First-principles data

clean Cu₂O(111), surface Cu atom (bonded to 2 O; 0.9 Å below the adsorbate-free surface's top heavy atom; one of 2 alike) beside reacted trisilylamine (split into H8NSi3 (on Cu and O) and H (on Cu)), coverage 0.81 per nm² by HSE06 ΔSCF on r²SCAN+rVV10 geometries (remark: its lab check passed, but had no case like this; another termination may be more stable; the surface is metastable, as it has a lower form; other products may be lower; less sure for a transition metal in a compound) → XPS chemical shift of Cu 2p3/2 from the substrate component 0.26 eV